Computed values

Task: estimate the r2SCAN+rVV10 result for CsBr2Cl (Pmn21).
Answer: average volume per atom 36.0 Å³/atom

Q: What does hybrid DFT (HSE06) give for LiRaF3 (P63/mmc)?
A: The theoretical band-gap energy is 9.28 eV.

Task: estimate the hybrid DFT (HSE06) result for BaNbO3F (Cmc21).
Answer: theoretical minimum vertical gap between the valence and conduction bands 5.43 eV

Task: estimate the r2SCAN+rVV10 result for KNbB2O6 (Cm).
Answer: magnetic moment per atom 0.00 Bohr magnetons per atom

Task: estimate the r2SCAN, with polar phonons by Feynman's polaron result for BiGeSbO6 (P312).
Answer: effective mass of the large electron polaron 0.620 mₑ and m_pol* (large hole polaron) 1.000 mₑ

Task: estimate the DFT (r2SCAN) result for AgBiSCl2 (Cmcm).
Answer: r2SCAN electronic dielectric constant 6.31

Q: What does DFT (r2SCAN) give for Li5Mg2N3 (R-3m)?
A: The nuclear quadrupole resonance (NQR) frequency of lithium-7 is 0.377 MHz and the lithium-7 quadrupolar coupling is 0.753 MHz.

Q: What does r2SCAN+rVV10 give for ThSbTe (P4/nmm)?
A: The magnetic moment per atom is 0.00 Bohr magnetons per atom.

Q: What does hybrid DFT (HSE06) give for TlAuCl4 (C2/c)?
A: The theoretical minimum vertical gap between the valence and conduction bands is 2.41 eV.

Task: estimate the hybrid DFT (HSE06) result for YB3O6 (Ibam).
Answer: theoretical band-gap energy 6.93 eV

Task: estimate the r2SCAN+rVV10 result for CuGaS2 (P21/m).
Answer: ΔH_f -0.48 eV atom⁻¹

Q: What does DFT (PBEsol) give for SrCaPt (F-43m)?
A: The magnetic moment per atom is 0.00 Bohr magnetons per atom.